| crystal | space group | case | method | 4th shortest Ni–O interatomic distance [angstrom] | spring constant along the line from nickel to the 4th closest oxygen atom [eV/Å²] | 5th shortest Ni–O interatomic distance [angstrom] | spring constant along the line from nickel to the 5th closest oxygen atom [eV/Å²] | 6th shortest Ni–O interatomic distance [angstrom] | spring constant along the line from nickel to the 6th closest oxygen atom [eV/Å²] |
|---|---|---|---|---|---|---|---|---|---|
| monoclinic HfO2 | P21/c | Ni on Hf's site, charge -2, 2 unpaired electrons | GGA-PBEsol | 2.15 | 0.2 | 2.27 | -1.4 | 2.27 | -0.9 |